Simulation summary

At the TM level, Si replacing Ge (5-fold site) in LaNiGe3 [I4mm, no. 107] (1 in 15) (remark: doubtful: it includes the strain energy of another functional's geometry) shows a substitution energy of -0.1 eV.

According to SevenNet-0 (machine-learned potential), AgCu4Al3 [P3m1] (remark: without LO-TO splitting) has a highest zone-center phonon frequency of 334 cm-1.